Simulation summary

SevenNet-0 (machine-learned potential) predicts that CaBeTiPb2 in P4/nmm has a lowest q = 0 optical phonon frequency ν_opt (minus sign if imaginary) of 31.35 cm^-1.
DFT (PBEsol) predicts that Ga2Al3P4As in Cm has a lowest q = 0 optical phonon frequency ν_opt (minus sign if imaginary) of 86.08 cm^-1.
DFT (PBE) predicts that GaAlAsSb in R3m has a lowest q = 0 optical phonon frequency ν_opt (minus sign if imaginary) of 52.06 cm^-1.
SevenNet-0 (machine-learned potential) predicts that In4GaPAs4 in Imm2 has a lowest q = 0 optical phonon frequency ν_opt (minus sign if imaginary) of 38.96 cm^-1.